GLLB-SC run on GaIn2N4Y [Pm, #6], at 6 GPa (remark: doubtful) finished: hole mass (harmonic mean over directions) = 0.470 m_e
r2SCAN run on NaAg7O4 [R-3m], on the lattice of CuAg7O4 finished: hole mass (harmonic mean over directions) = 0.509 m_e
revPBE run on B5InN6 [Amm2, #38] (remark: doubtful) finished: hole mass (harmonic mean over directions) = 1.014 m_e
LDA run on matlockite-type SrFBr [P4/nmm], +5.4% shear strain between [001] and [110] finished: hole mass (harmonic mean over directions) = 1.118 m_e, energy relative to the unstrained cell = 6.123 meV/atom, shear stress = 1.800 GPa
PBEsol run on F4HgNa2 [I4/mmm, #139], at 2 GPa finished: hole mass (harmonic mean over directions) = 0.810 m_e
PBEsol run on AlCu2InTe4 [I-4, #82], -2.4% uniaxial strain along [110] finished: hole mass (harmonic mean over directions) = 0.139 m_e, energy relative to the unstrained cell = 3.417 meV/atom, uniaxial stress, positive in tension = -1.586 GPa
PBE run on cubic barium chloride, +1.5% uniaxial strain along [001], other dimensions held finished: hole mass (harmonic mean over directions) = 1.272 m_e, energy relative to the unstrained cell = 1.010 meV/atom, uniaxial stress, positive in tension = 0.742 GPa
PBE run on orthorhombic zinc silicon nitride [Pna21, #33] finished: hole mass (harmonic mean over directions) = 1.196 m_e
PBEsol run on GeMg2O6Sn [R3, #146] (remark: doubtful) finished: hole mass (harmonic mean over directions) = 1.883 m_e
LDA run on As2Ga3P [Pmm2, #25], +1% biaxial strain in the (100) plane finished: hole mass (harmonic mean over directions) = 0.096 m_e
PBE run on O6Si2Sn [C2, #5], -2.4% biaxial strain in the (001) plane (remark: doubtful) finished: hole mass (harmonic mean over directions) = 3.361 m_e
LDA run on Al8AsPSb6 [Amm2], +1.8% shear strain between [001] and [100] (remark: doubtful) finished: hole mass (harmonic mean over directions) = 0.341 m_e
GLLB-SC run on Br4GePb [C2/m, #12], on the lattice of PbGeCl4 (remark: doubtful) finished: hole mass (harmonic mean over directions) = 0.910 m_e
PBE run on SrTiO3 [P63/mmc], +1.2% biaxial strain in the (0001) plane finished: hole mass (harmonic mean over directions) = 1.545 m_e, energy relative to the unstrained cell = 3.002 meV/atom, mean in-plane stress, positive in tension = 3.383 GPa
PBE run on C2GaV [P3m1, #156], -2.25% uniaxial strain along [0001] finished: hole mass (harmonic mean over directions) = 0.729 m_e, uniaxial stress, positive in tension = -4.824 GPa
r2SCAN run on AlGa5N6 [R3, #146], -2.4% biaxial strain in the (0001) plane finished: hole mass (harmonic mean over directions) = 0.550 m_e, energy relative to the unstrained cell = 19.75 meV/atom, mean in-plane stress, positive in tension = -11.93 GPa